Calculated properties

HSE run on bixbyite In₂O₃ (Ia3̄), H interstitial defect adjacent to a F interstitial defect, charge +1, spin 1/2, about C1 symmetry, nucleus: In with 6 O at 2.08 to 2.27 Å, 2.27 Å from the atom with the most spin (remark: the defect's images may have set the spin's place; the isotropic part lacks core polarization) finished: A(¹¹⁵In) principal value (smallest in magnitude) = -173 MHz, principal ¹¹⁵In hyperfine coupling constant of intermediate magnitude = -177 MHz, largest-magnitude principal component of the indium-115 hyperfine interaction = -192 MHz